Computed values

compound, case, method, remark, core-level O 1s binding-energy shift (relative to its element's mean in the defect-free film) [eV]
"a-InGaZnO4 (low density, 5.24 g/cc)", "O atom (neighbours Ga at 1.77 Å (which has 4 O), Zn at 1.96 Å (4 O), Zn at 1.97 Å (4 O); 2.96 Å from the defect) at an O vacancy holding one H (charge +1; as H on metal; the missing O was bonded to 2 Ga and 1 Zn; nearest metals Ga at 1.8 Å, Zn at 2.0 Å, Ga at 2.7 Å, Zn at 3.1 Å and Zn at 3.6 Å)", LAK ΔSCF on r²SCAN geometries, "not checked against measurements; a learned potential made the glass; without the cell's charged background, about 0.2 eV higher per unit of positive charge", 0.28